DFT-r2SCAN run on Zn3HfZr5N9 (Cm) finished: crystallographic density Dx = 7.23 g/cc, energy relative to the most stable decomposition products = 87 meV atom⁻¹, atomisation energy per atom = 5.92 eV per atom, density of states at the Fermi level = 0.22 per eV per atom
DFT-r2SCAN run on TiPd4Zn3 (Im-3m) finished: crystallographic density Dx = 9.66 g/cc, energy relative to the most stable decomposition products = 89 meV atom⁻¹, atomisation energy per atom = 3.71 eV per atom, density of states at the Fermi level = 0.69 per eV per atom
r²SCAN+rVV10 run on dimorphite (tetraarsenic trisulfide) finished: crystallographic density Dx = 3.55 g/cc, energy relative to the most stable decomposition products = 16 meV atom⁻¹, atomisation energy per atom = 3.19 eV per atom; vs experimental value: density 3.6 g/cm³ (dimorphite II)
r²SCAN+rVV10 run on AlTi2Se4 (Fd-3m) finished: crystallographic density Dx = 4.78 g/cc, energy relative to the most stable decomposition products = 37 meV atom⁻¹, atomisation energy per atom = 4.68 eV per atom, density of states at the Fermi level = 0.05 per eV per atom
DFT-r2SCAN run on PbAl2S3 (P-3m1) finished: crystallographic density Dx = 4.44 g/cc, atomisation energy per atom = 4.15 eV per atom, density of states at the Fermi level = 0.12 per eV per atom
BEEF-vdW run on pyrochlore Sr2Bi2O7 finished: crystallographic density Dx = 6.61 g/cc, energy relative to the most stable decomposition products = 21 meV atom⁻¹, density of states at the Fermi level = 0.48 per eV per atom
DFT-r2SCAN run on LaZr2N3 (Immm) finished: crystallographic density Dx = 7.21 g/cc, atomisation energy per atom = 6.63 eV per atom, density of states at the Fermi level = 0.307 per eV per atom
DFT-r2SCAN run on W5Ge (P4/nmm) finished: crystallographic density Dx = 17.56 g/cc, atomisation energy per atom = 7.26 eV per atom, density of states at the Fermi level = 0.304 per eV per atom
DFT-r2SCAN run on RbNb4O10 (C2/m) finished: crystallographic density Dx = 4.02 g/cc, energy relative to the most stable decomposition products = 44 meV atom⁻¹, atomisation energy per atom = 6.45 eV per atom, density of states at the Fermi level = 0.16 per eV per atom
DFT-r2SCAN run on Ti3Au2C2Sb (R3m) finished: crystallographic density Dx = 9.47 g/cc, energy relative to the most stable decomposition products = 37 meV atom⁻¹, atomisation energy per atom = 5.48 eV per atom, density of states at the Fermi level = 0.34 per eV per atom
DFT-r2SCAN run on Sc2WO6 (P321) finished: crystallographic density Dx = 5.84 g/cc, energy relative to the most stable decomposition products = -13 meV atom⁻¹, atomisation energy per atom = 6.87 eV per atom
r²SCAN+U run on orthorhombic molybdic oxide finished: crystallographic density Dx = 4.61 g/cc, energy relative to the most stable decomposition products = 29 meV atom⁻¹; vs experimental value: density 4.69 g/cm³ (orthorhombic)
r²SCAN+rVV10 run on CaMgSeS (R3m) finished: crystallographic density Dx = 3.39 g/cc, energy relative to the most stable decomposition products = 53 meV atom⁻¹, atomisation energy per atom = 4.42 eV per atom
r²SCAN+U run on MnTi2O6 (P42/mnm) finished: crystallographic density Dx = 4.52 g/cc, energy relative to the most stable decomposition products = 17 meV atom⁻¹
r²SCAN+rVV10 run on K2La5In2Te6 (P-3m1) finished: crystallographic density Dx = 5.55 g/cc, energy relative to the most stable decomposition products = -14 meV atom⁻¹, atomisation energy per atom = 4.46 eV per atom, density of states at the Fermi level = 0.14 per eV per atom
r²SCAN+rVV10 run on Bi2Mg8Te5 (I-4m2) finished: crystallographic density Dx = 4.27 g/cc, energy relative to the most stable decomposition products = 11 meV atom⁻¹, atomisation energy per atom = 2.91 eV per atom
r²SCAN+rVV10 run on MgCdZn2Se4 (I-4) finished: crystallographic density Dx = 4.90 g/cc, energy relative to the most stable decomposition products = 14 meV atom⁻¹, atomisation energy per atom = 3.10 eV per atom
r²SCAN+rVV10 run on TlCaAl3Si5O16 (P-1) finished: crystallographic density Dx = 3.35 g/cc, energy relative to the most stable decomposition products = 30 meV atom⁻¹, atomisation energy per atom = 6.36 eV per atom
r²SCAN+U run on LiMoO2 (Pmmn) finished: crystallographic density Dx = 5.47 g/cc
DFT-r2SCAN run on TlSr2NbO6 (P21/c) finished: crystallographic density Dx = 6.75 g/cc, energy relative to the most stable decomposition products = 0 meV atom⁻¹, atomisation energy per atom = 5.52 eV per atom
r²SCAN+rVV10 run on Al8Cr7Se20 (R3m) finished: crystallographic density Dx = 4.53 g/cc, density of states at the Fermi level = 0.23 per eV per atom
DFT-r2SCAN run on Ca2PaRu2 (I4/mmm) finished: crystallographic density Dx = 7.08 g/cc, energy relative to the most stable decomposition products = 6 meV atom⁻¹, atomisation energy per atom = 4.91 eV per atom, density of states at the Fermi level = 0.69 per eV per atom
r²SCAN+U+rVV10 run on SrCaCuO2I2 (I4mm) finished: crystallographic density Dx = 5.13 g/cc, energy relative to the most stable decomposition products = 16 meV atom⁻¹
DFT-PBEsol run on Pt11Ge6 (P-4m2) finished: crystallographic density Dx = 14.80 g/cc, energy relative to the most stable decomposition products = 55 meV atom⁻¹, density of states at the Fermi level = 0.33 per eV per atom